Computed values

Task: estimate the DFT-PBEsol result for Cu3TeS3F (R3m) (remark: without LO-TO splitting).
Answer: ω_max(Γ) 354 cm⁻¹

Q: What does EAM (force field) give for Ta2Mo5 (I4/mmm) (remark: without LO-TO splitting)?
A: The ω_max(Γ) is 233 cm⁻¹.

Task: estimate the PET-OMat-S (machine-learned potential) result for CuHg2GaSe3S (Cm) (remark: without LO-TO splitting).
Answer: ω_max(Γ) 282 cm⁻¹

Q: What does PET-OMAD-S (machine-learned potential) give for Mg2LuWO6 (C2/m) (remark: without LO-TO splitting)?
A: The ω_max(Γ) is 755 cm⁻¹.

Q: What does MACE-MPA-0+D3(BJ) (machine-learned potential) give for Ba2Ca2Hg2AsPBi2 (Cm) (remark: without LO-TO splitting)?
A: The ω_max(Γ) is 226 cm⁻¹.

Q: What does rVV10 give for C6H8N2O2 (P2_1/c) (at 3 GPa) (remark: without LO-TO splitting)?
A: The ω_max(Γ) is 3112 cm⁻¹.

Q: What does HSE06+D3(BJ) give for C6Cl4S4 (P2_1/c) (remark: without LO-TO splitting)?
A: The ω_max(Γ) is 1649 cm⁻¹.

Task: estimate the GFN1-xTB (tight binding) result for PtCu6 (R-3) (remark: without LO-TO splitting).
Answer: ω_max(Γ) 149 cm⁻¹

Q: What does PET-OMat-S (machine-learned potential) give for Na4GaCl5 (C2/m) (remark: without LO-TO splitting)?
A: The ω_max(Γ) is 190 cm⁻¹.

Q: What does SevenNet-l3i5 (machine-learned potential) give for V6PdPt (Pm-3) (remark: without LO-TO splitting)?
A: The ω_max(Γ) is 216 cm⁻¹.

Q: What does PET-OMat-S (machine-learned potential) give for Hf3NbC2N2 (R3m) (remark: without LO-TO splitting)?
A: The ω_max(Γ) is 642 cm⁻¹.

Task: estimate the MACE-MPA-0+D3(BJ) (machine-learned potential) result for HfZrTiSiSe8 (I-4) (remark: without LO-TO splitting).
Answer: ω_max(Γ) 318 cm⁻¹

Q: What does DFT-r2SCAN give for LiLaTe2 (R-3m) (remark: without LO-TO splitting)?
A: The ω_max(Γ) is 200 cm⁻¹.

Task: estimate the PET-OMAD-S (machine-learned potential) result for Cs6RbKCu4P4 (Cm) (remark: without LO-TO splitting).
Answer: ω_max(Γ) 349 cm⁻¹

Q: What does GFN1-xTB (tight binding) give for Ag7Cu (Fmmm) (remark: without LO-TO splitting)?
A: The ω_max(Γ) is 168 cm⁻¹.

Task: estimate the DFT-PBEsol result for V6SnGe (Pm-3) (remark: without LO-TO splitting).
Answer: ω_max(Γ) 278 cm⁻¹